Computed values

Task: estimate the r²SCAN+rVV10 with HSE06 band edges result for P63/mmc GaS(0001) on P-3m1 CaCd2P2(0001).
Answer: valence band offset of the film with respect to the substrate -1.84 eV and conduction band offset of the film with respect to the substrate -1.18 eV

Q: What does r2SCAN meta-GGA give for the a-SiO2/a-HfO2 heterostructure with a ternary oxide interlayer of 75 cation% Ti and 25 cation% Yb (remark: a learned potential made the glass)?
A: The threshold voltage shift ΔV_th is -0.087 V, the thickness added by the inserted layer is 2.46 angstrom and the energy per cation relative to the crystalline oxide is 0.097 eV.

Q: What does r²SCAN+rVV10 give for chromium(VI) oxide (Ama2)?
A: The adhesion energy per unit area on Au(111) calculated with r2SCAN+rVV10 is 0.32 J/m².

Task: estimate the r²SCAN+rVV10 result for NaMgF3(001) on a CuInS2(110) substrate.
Answer: W_sep 0.776 J/m², shortest nearest-neighbor distance across the interface 2.21 angstrom and interface dipole -0.870 eV